Task: estimate the rev-vdW-DF2//r2SCAN+rVV10 result for atomic N adsorbed on α-cristobalite SiO2(101) with 4.9 NH2 per nm² (coverage 0.61 per nm²) (remark: not checked against measurements; the surface is metastable, as it has a lower form; at best metastable, as a reacted form is lower in r2SCAN+rVV10).
Answer: adsorption energy (negative if bound) -0.64 eV and adsorption energy (against half a free N2 molecule) 4.52 eV

Q: What does r2SCAN+rVV10 on rev-vdW-DF2 geometries give for an ordered monolayer of the carboxylic acid C11H5F17O2 (R-COOH → RCOO* + H*, R = 1H,1H,2H,2H-perfluorodecyl, H* on a surface anion) on clean wz-ZnO(10-10) surface (2.39 × 10¹⁴ molecules/cm², 2 per cell) (remark: this kind of calculation missed its lab check; such changes were mostly too negative)?
A: The change in work function on coating (the step in the vacuum level, with no band bending) is 0.16 eV.

Task: estimate the HSE06 on r2SCAN geometries result for AlAs (F-43m) with Cd replacing 3.12% of the Al atoms (6.8×10²⁰ cm⁻³) (neutral dopants on a regular lattice, r2SCAN cell of the dopant-free crystal, SOC off) (remark: this method missed its lab check; the mass is rough, as the band is strongly mixed).
Answer: optical effective mass of the holes 0.544 m_e and unscreened plasma energy 1.32 eV

Q: What does PBEsol give for the band of the C-H stretch of CH bonded to two C and Ru (the lower in wavenumber of 2 such; 4 modes per cell) at the reacting site after the step RuCp2 → Ru(C5H5)* + C5H5* on pristine Ru(0001) (1.0 nm² surface cell) (remark: the product may have lower forms)?
A: The mean length of the stretching bonds is 1.095 Å.

Task: estimate the DD-RSH-CAM result for an Ar interstitial defect in diarsenic triselenide in C2/m, no. 12 (remark: the guest may have taken a host atom's site; this charge state isn't settled).
Answer: distance from the Ar atom to its nearest neighbour, Se (charge +3) 2.98 Å and distance from the Ar atom to its nearest neighbour, Se (charge +2) 2.92 Å

Task: estimate the HSE06 result for a defect pair of a Cl-on-O substitution and a vacant O site in bixbyite yttrium sesquioxide (at the lowest point of the migration energy curve) (remark: a rival form or path lies close; not checked against measurements).
Answer: relaxation volume (charge +1, Fermi level at the valence band top) 14.2 Å³ and relaxation volume (charge +1, Fermi level at the conduction band bottom) 18.9 Å³

Task: estimate the harmonic transition-state theory on RPBE//rev-vdW-DF2 result for the reaction Ni(CH3CH(CH2)CH3)(tmeda)Cl* → Ni(tmeda)Cl* + CH3CH(CH2)CH3* on Al-terminated NiAl(100) (tmeda: tetramethylethylenediamine) (remark: no saddle, as the path falls straight to the products; further bonds break past the saddle).
Answer: log10 of the forward rate constant in s⁻¹ (200 °C) 10.1, log10 of the forward rate constant in s⁻¹ (300 °C) 10.5, log10 of the forward rate constant in s⁻¹ (400 °C) 10.7 and log10 of the backward rate constant in s⁻¹ (300 °C, per site at unit coverages) -17.7

Q: What does PBEsol on HSE06 geometries give for an O vacancy (charge +2; 1.5 Å into the amorphous HfO2 from the SiO2/HfO2 interface nearest the channel's upper face; nearest its centre are Hf at 2.1 Å, O at 2.1 Å and Hf at 2.2 Å) in a stack of HfO2/SiO2 gate stack on Si(110) (remark: atoms' shifts narrowly missed their lab check; one small model of the interface)?
A: The initial-state Hf 4f binding-energy shift caused by the defect (one atom 2.1 Å from the defect's centre) is 0.67 eV, the initial-state O 1s binding-energy shift caused by the defect (one atom 2.1 Å from the defect's centre) is 1.34 eV, the initial-state Hf 4f binding-energy shift caused by the defect (one atom 2.2 Å from the defect's centre) is 1.01 eV, the initial-state Hf 4f binding-energy shift caused by the defect (one atom 2.4 Å from the defect's centre) is 0.28 eV, the initial-state O 1s binding-energy shift caused by the defect (one atom 2.4 Å from the defect's centre, the lower in value of 2 sorts there) is 0.41 eV and the initial-state O 1s binding-energy shift caused by the defect (one atom 2.4 Å from the defect's centre, the higher in value of 2 sorts there) is 0.64 eV.